DFT results

crystal & space group & theory & result \\
\hline
Li2MnGeSe4 & Pc & r2SCAN & selenium 4p band centre (filled states only, valence band top at zero) -2.00 eV \\
Tl$_{2}$PtRh$_{2}$Se$_{6}$ & C2/m, #12 & r2SCAN+rVV10 & rhodium 4d band centre (filled states only, valence band top at zero) -2.69 eV; Se 4p PDOS per atom integrated over occupied states 4.3; selenium 4p band centre (filled states only, valence band top at zero) -3.56 eV \\
Na5GeAs3 & P21/c & r2SCAN & arsenic 4p band centre (filled states only, valence band top at zero) -1.50 eV \\
Rb$_{2}$Mg$_{3}$SiAs$_{4}$ & C222, #21 & r2SCAN+rVV10 & arsenic 4p band centre (filled states only, valence band top at zero) -1.86 eV \\